First-principles data

At the r2SCAN+rVV10//rev-vdW-DF2 level, Rh(cyclo[CH2CH2CHCHCH2CHCHCH])Cp adsorbed on Rh(100) (remark: the same calculation in rev-vdW-DF2 missed its lab check; an adsorbate's ring lies on the surface, and has nearly left its metal) shows a formation energy relative to Rh(s), CH$_4$(g) and H$_2$(g) of 11.74 eV.
At the RPBE//rev-vdW-DF2 level, CH$_2$CH$_2$I on Ru(0001) with 2.9 TMM nm⁻² preadsorbed (1.02 nm² cell, tmm: trimethylenemethane) (remark: the same calculation in rev-vdW-DF2 missed its lab check on clean surfaces; an adsorbed state may be short-lived) shows a formation energy E$_f$ with respect to gaseous CH$_4$, HI and H$_2$ of 3.62 eV.
At the RPBE//rev-vdW-DF2 level, Ir(cod)Cp adsorbed on Ir(211) precovered with 7.7 O per nm² (1.82 nm² cell, cod: 1,5-cyclooctadiene) (remark: the same calculation in rev-vdW-DF2 missed its lab check on clean surfaces) shows a formation energy (against Ir(cod)Cp(g)) of -0.12 eV.
At the optB88-vdW//rev-vdW-DF2 level, HCOO on the (110) surface of molybdenum precovered with 7.1 CO species per nm² (supercell area of 1.12 nm²) (remark: the same calculation in rev-vdW-DF2 missed its lab check on clean surfaces) shows a formation energy E$_f$ with respect to gaseous H$_2$O, CH$_4$ and H$_2$ of 0.00 eV and a change in adsorbate binding energy from the clean surface (positive = weakened, negative = strengthened) of 0.25 eV.
At the DFT (r2SCAN) level, near-interface Sb_Si in SiO$_2$/4H-SiC (polar faces) (1.3 Å into the 4H-SiC from interface 2, the C face, (000-1), of 4H-SiC against SiO2, at a site bonded to 4 C, Fermi level at the VBM of 4H-SiC, against rhombohedral Sb and Si) (remark: one site in one model; not checked against measurements) shows an E^f (q = +1) of 2.49 eV and an E^f (q = 0) of 5.55 eV.